Calculations on a $\mathrm{B_{Ga}}$-$\mathrm{V_{Ga}}$ pair in hexagonal gallium nitride (charge 0, spin 3/2, about C1 symmetry, nucleus: Ga with 4 N at 1.92 to 1.99 Å, 3.62 Å from the atom with the most spin) with HSE06 hybrid DFT yield a ⁶⁹Ga quadrupole coupling constant of 15.5 MHz, an asymmetry parameter η of 0.70, an integrated spin magnetization in the atom's Voronoi volume of -0.006 electrons, a s-orbital spin population in the atom's PAW sphere of -0.006 electrons, a spin-up minus spin-down p occupation in the atom's PAW sphere of -0.011 electrons and an atomic d spin population ρ$_{d}$ (PAW sphere) of 0.008 electrons.